Computed values

[GGA-PBEsol] Rh3Zn intermetallic (space group Imm2, no. 44), ε_biax = +1.5% in the (100) plane: volume = 13.7 Å^3/atom
[GGA-PBEsol] weberite CrF7Na2Ni, ε_biax = -0.5% in the (001) plane: average electron effective mass = 2.43 m₀
[GGA-PBEsol] CaReF6 (space group R-3) (remark: doubtful): n(193 nm) = 1.577
[GGA-PBEsol] Mg2Mn2S3Se (space group Cm), +1% uniaxial strain along [001]: volume = 22.1 Å^3/atom